Calculated properties

At the HSE06 ΔSCF on r²SCAN+rVV10 geometries level, a surface Hf atom (bonded to 6 O, and to F of the adsorbate; 1.8 Å below the adsorbate-free surface's top heavy atom) beside intact adsorbed SF4 on hydroxyl-covered monoclinic HfO2(-111) with OH densities of 2.3 nm⁻² (terminal) and 2.3 nm⁻² (bridging) (θ = 0.76 nm⁻²) (remark: its lab check passed, but had no case like this; partly dissociated, with a bond stretched by over 18%; its calibration, in a metal, may not carry over; at best metastable, as a reacted form is lower; less sure for a transition metal in a compound) shows a core-level Hf 4f7/2 binding energy (from the vacuum level of the adsorbate-free surface, calibrated to one measured line) of 21.50 eV.